Calculated properties

- cubic nickel monoaluminide (Pm-3m, No. 221), solute Sn atoms, rich conditions defined by equilibrium with the elemental solids or by vacancy formation energies falling to zero, other intermetallic or compound phases disregarded: PBEsol on r2SCAN geometries (remark: the same calculation in r2SCAN missed its lab check; this route is in doubt) equilibrium activation energy for diffusion by the Ni vacancy mechanism, relative to its most stable site (Ni-rich limit) 6.40 eV, equilibrium Ea for Al-vacancy-assisted diffusion from the ground-state site, Ni-rich 2.59 eV, equilibrium Ea for Ni-vacancy-assisted diffusion from the ground-state site, Al-rich 3.04 eV, equilibrium activation energy for diffusion by the Al vacancy mechanism, relative to its most stable site (Al-rich limit) 3.71 eV